At the DFT-HSE06 level, tetragonal MoPd8 in I4/mmm shows an E_f of -0.14 eV/atom.